First-principles data

amorphous In-Ga-Zn oxide (In:Ga:Zn = 2:1:3), Zn atom (bonded to 4 O; 3.75 Å from the defect) at an O vacancy (charge 0; the missing O was bonded to 2 In and 2 Zn; nearest metals In at 1.3 Å, Zn at 2.1 Å, In at 2.4 Å, Zn at 3.1 Å and Zn at 3.1 Å)
functional: HSE06 on r2SCAN geometries
remark: such values missed their lab check; a learned potential made the glass
nuclear quadrupole coupling constant C_Q of ⁶⁷Zn: -26.5 MHz